With r²SCAN ΔSCF on r²SCAN+rVV10 geometries, we obtain for a C atom (in C8H21N2Sn; bonded to 3 H and N; one of 4 alike) of the adsorbed product of the step O-H* + Sn(tBu)(NMe2)3 → O-Sn(tBu)(NMe2)2* + HNMe2 on α-cristobalite SiO2(101) surface with 4.9 single silanol groups per nm² (coverage 0.61 per nm²) (remark: not checked against measurements; the product may have lower forms) a core-level C 1s binding-energy shift (relative to C bonded to 3 H and N in gaseous Sn(tBu)(NMe2)3) of 0.52 eV, an initial-state part of the C 1s shift (relative to C bonded to 3 H and N in gaseous Sn(tBu)(NMe2)3) of 1.13 eV and a final-state (screening) part of the C 1s shift (relative to C bonded to 3 H and N in gaseous Sn(tBu)(NMe2)3) of -0.61 eV. With PBEsol ΔSCF on r²SCAN+rVV10 geometries, we obtain for a C atom (bonded to O and 2 C; one of 2 alike) of intact adsorbed acetylacetone (enol) on non-crystalline HfO2 carrying 6.7 OH per nm² of surface (coverage 0.84 per nm²) (remark: not checked against measurements; one small patch, and a learned potential made the glass; less sure, as electrons probably drifted into a level that the hole pulls down) a C 1s XPS binding-energy shift w.r.t. C bonded to O and 2 C in gas-phase 2,4-pentanedione (Hacac), bond lengths C-O 1.25 Å and C-C 1.43 to 1.50 Å of -0.73 eV.